DFT results

Q: What does ωB97M-V//ωB97X-D3(BJ) give for the gas-phase dissociation SiMe2(OiPr)⁺ → SiMe2 + OiPr⁺ (rearranged) (remark: not checked against measurements)?
A: The dissociation energy at 0 K is 3.56 eV.

Task: estimate the scalar-relativistic ωB97M-V result for the Al + Xe system (two neutral atoms in free space) (lowest electronic state found, relative to the separated-atom limit) (remark: not checked against measurements).
Answer: interaction energy (0.25 Å apart) 7476.9 eV, interaction energy (0.3 Å apart) 4988.9 eV, interaction energy (0.35 Å apart) 3454.1 eV, interaction energy (0.4 Å apart) 2437.5 eV, interaction energy (0.45 Å apart) 1769.9 eV and interaction energy (0.5 Å apart) 1320.3 eV

Task: estimate the rev-vdW-DF2 result for GaCl3 on clean C54-TiSi2(001) (associative (non-dissociative) adsorption at 0.64 nm⁻²) (remark: the thin slab distorts; the surface is metastable, as it has a lower form; at best metastable, as a reacted form is lower in r2SCAN+rVV10).
Answer: shortest bond from adsorbate Cl to surface Ti 2.40 Å

Task: estimate the scalar-relativistic ωB97M-V result for the Mn + Cd system (two neutral atoms in free space) (lowest-energy electronic solution found, classical scattering integral over the repulsive part of the pair potential, energy as ECM) (remark: not checked against measurements).
Answer: momentum-transfer cross section (at 100 eV) 4.37 Å², momentum-transfer cross section (at 300 eV) 2.61 Å², momentum-transfer cross section (at 1000 eV) 1.41 Å² and momentum-transfer cross section (at 3000 eV) 0.753 Å²

Task: estimate the r2SCAN meta-GGA result for Ti on Al's site in a stack of amorphous Al2O3 between Mo(110) electrodes with 6.2 more O per nm² (2.3 Å from the electrode's outer plane at interface 1, at a site bonded to 5 O, 8.9×10¹³ per cm²) (remark: one site in one model; includes another atom's leaving its site; includes a wider rearrangement of the stack; not checked against measurements).
Answer: formation energy at the electrode's Fermi level (against hcp Ti and fcc Al) -0.28 eV

Task: estimate the r2SCAN+rVV10 result for a free-standing (001) slab of polar orthorhombic (Pca21) Hf0.5Zr0.5O2 with 6 cation layers (polarization along c, Hf and Zr on alternating planes, (1×2) surface cell of 53 Å² with 2 OH⁻ bound to the positive side and 2 H⁺ to the negative side) (remark: not checked against measurements; rough, as the bare film leaves this phase).
Answer: energy change from the bare film (per pair of charges put on the faces, taking up H2O, negative if favorable) -1.741 eV

Task: estimate the B2GP-PLYP-D3(BJ)//ωB97X-D3(BJ) result for the gas-phase electron-impact dissociative ionization SnCl3(OH) + e⁻ → Cl⁺ + SnCl2(OH) + 2e⁻ (remark: not checked against measurements).
Answer: thermochemical threshold energy at 0 K 16.43 eV

Task: estimate the ωB97M-V without VV10//ωB97X-D3(BJ) result for gaseous PCl2(NEt2) (name: dichloro(diethylamino)phosphine) (remark: not checked against measurements).
Answer: mean static electronic polarizability 16.8 Å³

Task: estimate the RPBE on r2SCAN geometries result for Na on W's site in amorphous W4N (mean over sites) (remark: not checked against measurements; a learned potential made the glass; some hops differ from the host atom's; only 1 site gave a value; sites were chosen for an easy hop of the host's atom).
Answer: binding energy to a neighbouring W vacancy (positive if they attract) 1.58 eV

Task: estimate the RPBE//rev-vdW-DF2 result for SiH4* on Br-precovered Mo(110), 6.2 Br nm⁻² (slab cell with a surface area of 1.12 nm²) (remark: the same calculation in rev-vdW-DF2 missed its lab check on clean surfaces; an adsorbed state may be short-lived; it may split as it lands).
Answer: adsorption energy (negative if bound) -0.36 eV and change in adsorption energy from the clean surface (positive if weaker) 1.46 eV

Task: estimate the r2SCAN+rVV10 on r2SCAN geometries result for an interstitial Sr impurity in carbon-doped silicon oxide (SiCOH) with 2 CH3 per 3 Si (q = +2 e, Fermi level in mid-gap, arithmetic mean over the global-minimum sites of the cells) (remark: not checked against measurements; the glass is a bond-switching model).
Answer: solution energy (against bulk Sr) -1.71 eV and solution energy (against a free Sr atom) -3.69 eV

Task: estimate the r2SCAN meta-GGA result for vacancy-assisted Ru migration in TaC [Fm-3m] (substitutional on the Ta site, paired with V_Ta).
Answer: Bader charge of Ru (at the transition state) 0.48 e, magnetic moment of Ru (at the transition state) 0.0 μB, relaxation volume (at the transition state) 4.8 Å³ and shortest Ru-C distance (at the transition state) 2.00 Å

Q: What does r2SCAN+rVV10 give for single Y atom on suspended 1H-MoS2 monolayer with a 21.8° 5-7 tilt grain boundary having Mo-Mo bonds (at its adsorption site)?
A: The Bader charge of Y is 1.80 e, the Hirshfeld moment of Y is 0.00 μB, the net spin moment is 1 μB, the shortest Y-S distance is 2.61 Å and the shortest Y-Mo distance is 2.99 Å.

Task: estimate the a collision-limit estimate on ωB97M(2)//PBE0-D3(BJ) result for the gas-phase reaction Zr(nPr)4 → Zr(nPr)3 + nPr (remark: not checked against measurements).
Answer: log10 of an upper bound on the high-pressure rate constant in s⁻¹ (200 °C) -12.6, log10 of an upper bound on the high-pressure rate constant in s⁻¹ (300 °C) -6.8 and log10 of an upper bound on the high-pressure rate constant in s⁻¹ (400 °C) -2.8

Q: What does r2SCAN+rVV10 give for Nb on Mo's site beside a vacancy of Te in free-standing monolayer 2H-MoTe2 (remark: a lower bound, as the guest's own compounds aren't counted; not checked against measurements)?
A: The formation energy when neutral (Mo-rich, with Nb from bcc Nb) is 1.55 eV and the formation energy when neutral (Te-rich, with Nb from bcc Nb) is 1.22 eV.

Task: estimate the ωB97X-D3(BJ) result for gaseous GeF4(PMe3) (name: tetrafluoro(trimethylphosphine)germanium).
Answer: shortest Ge-F distance (center to ligand) 1.731 Å, longest Ge-F distance (center to ligand) 1.757 Å, Ge-P distance 2.395 Å, smallest F-Ge-F angle 95 degrees, largest F-Ge-F angle 119 degrees and smallest F-Ge-P angle 85 degrees

Task: estimate the HSE06 on r2SCAN+rVV10 geometries result for cubic (zinc blende) Al0.67Sc0.33N with 12.5 cation% substitutional Zn and compensating N vacancies (4.17% of N sites) (fully relaxed Al26Sc16Zn6N46 supercell, one special quasi-random structure) (remark: not checked against measurements).
Answer: energy relative to the wurtzite phase 114.6 meV per formula unit

Task: estimate the r2SCAN + transition-state theory with r2SCAN vibrations result for NbSi2 [P6222] (ideal stoichiometry) (remark: this method missed its lab check on diffusion in compounds; a lower path may exist).
Answer: Arrhenius activation energy at 300 °C of the net-transport (not tracer) diffusivity of whole formula units (along c) 6.08 eV, log10 of the net-transport (not tracer) diffusivity of whole formula units in cm²/s at 100 °C (along c) -81.5, log10 of the net-transport (not tracer) diffusivity of whole formula units in cm²/s at 300 °C (along c) -52.8, log10 of the net-transport (not tracer) diffusivity of whole formula units in cm²/s at 400 °C (along c) -44.9, prefactor of the net-transport (not tracer) diffusivity of whole formula units (along c) 5 cm²/s and activation volume of the net-transport (not tracer) diffusivity of whole formula units (along c) 1.19 atomic volumes

Q: What does r2SCAN+rVV10//rev-vdW-DF2 give for solid Ti(C5H5)(NMe2)2Cl (molecular crystal, sp. gr. P21/c, Z(primitive) = 4) (remark: the same calculation in rev-vdW-DF2 missed its lab check on differences between like compounds)?
A: The static sublimation energy (no vibrations) is 101.9 kJ/mol and the sublimation enthalpy at 298 K is 97.0 kJ/mol.

Q: What does r2SCAN+rVV10 give for the reaction Si-O + NH3 → Si-NH2 + H-O of one molecule with one Si-O bond in P2O5-SiO2 glass with an atomic ratio Si:P of 8:1 (model composition Si32P4O74) (at a typical Si–O–Si linkage of 161°, breaking bond 1.6 Å, target Si bonded to 4 O, leaving O to 2 Si) (remark: the glass is a bond-switching model)?
A: The zero-point correction to the energy of the molecule beside the bond before it reacts (relative to the free gas and the empty glass) is 0.06 eV.

Q: What does transition-state theory on rev-vdW-DF2//r2SCAN+rVV10 (no better than guessing on published processes) give for the initial uptake of bis(ethylcyclopentadienyl)ruthenium after the inhibitor hexamethyldisilazane (100 Pa; a layer with a one-molecule gap in each cell wherever it stays, which leaves SiOCH with none) on bare Cu(111) versus methylated amorphous SiO2 (a model of SiOCH), with 2.8 Si-CH3 and 1.4 OH per nm² (precursor at 10 Pa) (remark: this method missed its lab check on sticking probabilities; first steps on ideal surfaces, not a film's selectivity; one patch of a glass that a learned potential made; the limits are for a further step that takes 1 s or no time; the slab may have a lower form; this approach missed its lab check on selectivity; uptake on Cu(111) may be too high; uptake on SiOCH may be too high)?
A: The lower limit of log10 of the uptake rate on Cu(111) over that on SiOCH (150 °C) is 12.1, the lower limit of log10 of the uptake rate on Cu(111) over that on SiOCH (250 °C) is 11.2, the lower limit of log10 of the uptake rate on Cu(111) over that on SiOCH (350 °C) is 8.9, the upper limit of log10 of the uptake rate on Cu(111) over that on SiOCH (150 °C) is 17.2, the upper limit of log10 of the uptake rate on Cu(111) over that on SiOCH (250 °C) is 13.0 and the upper limit of log10 of the uptake rate on Cu(111) over that on SiOCH (350 °C) is 10.4.

Task: estimate the PBE0-D3(BJ) result for gaseous PdCl2(PMe3)2.
Answer: dipole moment 0.03 D, HOMO energy -6.44 eV, computed HOMO-LUMO gap 5.02 eV, zero-point energy 610.1 kJ/mol, standard entropy at 298 K 584 J/(mol K) and harmonic wavenumber of the strongest infrared band 966 cm-1

Task: estimate the HSE06 on r2SCAN geometries result for an O vacancy (charge +1; the missing O was bonded to 1 In and 2 Zn; nearest metals Zn at 1.7 Å, In at 2.2 Å, Zn at 2.3 Å, Zn at 3.7 Å and In at 4.0 Å) in InGaZnO4 in a low-density amorphous state at 5.24 g/cm³ (remark: not checked against measurements; a learned potential made the glass; this form is never the stable one in HSE06).
Answer: standard deviation of the whole ESR pattern from In, Ga and H hyperfine splittings 326.6 mT, standard deviation of the whole ESR pattern from In, Ga and H hyperfine splittings (without the nucleus that adds most) 10.2 mT and participation ratio of the spin (as a share of a cell of about 170 atoms) 0.038

Q: What does HISS give for an intact O2 molecule in the interstitial space of amorphous In–Ga–Zn oxide (In/Ga/Zn = 2/1/2) (cavity-adjacent position occupied in the 0 charge state by spin-triplet O2, both O atoms uncoordinated by metal) (remark: a learned potential made the glass; not checked against measurements, and a related check on crystals missed; one site in one model)?
A: The effective correlation energy U is 0.55 eV.

Q: What does PBE0-D3(BJ)/SMD//B3LYP-D4 with 12 explicit outer waters give for the aqueous ligand exchange [Bi(H2O)8]³⁺ + C4H4O6²⁻ → [Bi(C4H4O6)(H2O)5]⁺ + 3 H2O (ligand, in any protonation state: L-tartrate) (remark: the same calculation in ωB97M-V/SMD missed its lab check; the method's mean absolute error on like measurements is 2.2 log units)?
A: The log10 of the binding constant at 25 °C is 10.6.

Task: estimate the r2SCAN meta-GGA result for an In atom (bonded to 5 O; 2.63 Å from the defect) at interstitial H (charge -1; as a hydroxyl; nearest metals In at 2.6 Å, In at 2.6 Å, In at 2.8 Å, Zn at 3.1 Å and In at 3.2 Å) in a-In–Ga–Zn–O with cation ratio In:Ga:Zn = 2:2:1 (remark: not checked against measurements; a learned potential made the glass; metals trap two of the electrons, and in HSE06 such forms are almost never as stable as charge +1; includes a lasting rearrangement of the glass; without the cell's charged background, about 0.2 eV higher per unit of positive charge; with the core hole its sign may differ).
Answer: initial-state In 1s binding-energy shift (relative to its element's mean in the defect-free film) 0.25 eV and initial-state In 1s binding-energy shift (relative to the same atom without the defect) 0.19 eV

Task: estimate the rev-vdW-DF2 result for CHC/Ru(10-15) (slab cell with a surface area of 1.35 nm²) (remark: at best metastable in rev-vdW-DF2).
Answer: mean formation energy per adsorbate (10.3 per nm², against CH4(g) and H2(g)) 2.36 eV

Task: estimate the rev-vdW-DF2 result for cyclo[CH(SiI)CHCHCHCH]* → cyclo[CH(Si)CHCHCHCH]* + I* on the Si-terminated (111) surface of NiSi2.
Answer: I-Si distance in the transition state (breaking bond) 3.06 Å, magnitude of the transition state's imaginary frequency (rigid slab) 50 cm-1, net Bader charge on the adsorbate in the transition state -1.11 e and zero-point correction to the forward barrier -0.01 eV

Task: estimate the PBEsol ΔSCF on HSE06 geometries result for a Hf atom (bonded to 1 H at 1.80 Å and 5 O at 2.05 to 2.31 Å; bonded to the added H; 1.0 Å into the amorphous HfO2 from the interface) at interstitial H (charge -1; 0.5 Å into the amorphous SiO2 from the interface) in a stack of a-HfO2/a-SiO2 stack (remark: atoms' shifts narrowly missed their lab check; one small model of the interface; includes a wider rearrangement of the stack; the frozen core made Hf's shifts 21% too large in test molecules).
Answer: core-level Hf 4f binding-energy shift (relative to the mean line inside the amorphous HfO2 without the defect) -0.20 eV, initial-state part of the Hf 4f shift (relative to the mean line inside the amorphous HfO2 without the defect) -0.29 eV and final-state (screening) part of the Hf 4f shift (relative to the mean line inside the amorphous HfO2 without the defect) 0.09 eV

Task: estimate the r2SCAN+rVV10 result for a surface Co atom (bonded to 7 Si, and to Si of the adsorbate; 0.4 Å below the adsorbate-free surface's top heavy atom) beside reacted Si2Cl6 (split into Cl5Si2 (on Co) and Cl (on Co and Si)) on clean CoSi2(111) surface with Si–Co–Si trilayer termination (adsorbed at a surface density of 0.91 × 10¹⁴ per cm²) (remark: other products may be lower).
Answer: shortest bond length Co-Si 2.22 Å, longest bond length Co-Si 2.51 Å and bond length Co-Si (to the adsorbate) 2.30 Å

Q: What does RPBE at r2SCAN's lattice give for an O dopant on a C site (O_C) in 4H-SiC (4H polytype, charge 0, Cs symmetry, atom: the defect's O, with 2 Si as neighbours)?
A: The single-atom (Einstein) wavenumber (stiffest axis, with all other atoms held) is 729 cm-1.

Task: estimate the HSE06 (relaxed in HSE06) result for one N atom replacing one O atom in amorphous In-Ga-Zn oxide (In:Ga:Zn atomic ratio 5:1:6) (O site originally coordinated by two Zn at 2.02 and 2.03 Å and two In at 2.17 and 2.19 Å) (remark: a learned potential made the glass; not checked against measurements, and a related check on crystals missed; one site in one model).
Answer: reaction energy of filling the O vacancy (negative if favourable) (from ½N2, charge 0 when empty and -1 when filled, Fermi level at the conduction band minimum) 1.09 eV and reaction energy of filling the O vacancy (negative if favourable) (from ½N2, charge +2 when empty and -1 when filled, Fermi level at the conduction band minimum) 1.47 eV